Simulation summary

Task: estimate the r²SCAN result for Ti3O [R-3c] (remark: without LO-TO splitting).
Answer: maximum zone-center phonon frequency (no LO-TO splitting) 538 cm-1

Task: estimate the EAM (force field) result for ω-molybdenum (remark: doubtful: it relaxed to a cell whose proportions differ from the given one's by over 8%; without LO-TO splitting).
Answer: maximum zone-center phonon frequency (no LO-TO splitting) 228 cm-1

Task: estimate the HSE result for YIn3GaN5 [R3m] (on the lattice of ScIn3GaN5) (remark: without LO-TO splitting).
Answer: maximum zone-center phonon frequency (no LO-TO splitting) 724 cm-1

Task: estimate the r²SCAN result for YAu [P63/mmc] (remark: without LO-TO splitting).
Answer: maximum zone-center phonon frequency (no LO-TO splitting) 145 cm-1

Task: estimate the GGA-PBEsol result for Rh3Ir [Pm-3m] (under uniaxial strain of +3% in the [001] direction, other dimensions fixed) (remark: without LO-TO splitting).
Answer: maximum zone-center phonon frequency (no LO-TO splitting) 218 cm-1

Q: What does rVV10 give for Mo3S5Te [P31m] (remark: without LO-TO splitting)?
A: The maximum zone-center phonon frequency (no LO-TO splitting) is 393 cm-1.

Task: estimate the GGA-PBEsol result for VNbC2 [P-6m2] (lattice parameters set to TaNbC2 values) (remark: without LO-TO splitting).
Answer: maximum zone-center phonon frequency (no LO-TO splitting) 660 cm-1

Q: What does GFN1-xTB (tight binding) give for PdAg7 [Fm-3m] (remark: without LO-TO splitting)?
A: The maximum zone-center phonon frequency (no LO-TO splitting) is 173 cm-1.